{"compound": "argutite (germanium dioxide)", "system": "interstitial vanadium diffusion, path: the lowest for long-range travel along one line, charge +2", "method": "DFT-HSE06", "remark": "the supercell may bias an open shell's anisotropy; not checked against measurements", "lowest principal component of the activation elastic dipole tensor, transition state minus the orientation average of the ground state (positive if the crystal expands) [eV]": -4.1, "intermediate principal component of the activation elastic dipole, saddle point minus orientation-averaged ground state (positive if it expands the crystal) [eV]": 3.8, "maximum eigenvalue of the elastic dipole difference P_saddle − ⟨Pgs⟩, with ⟨ ⟩ the average over orientations (positive = expansive) [eV]": 12.1}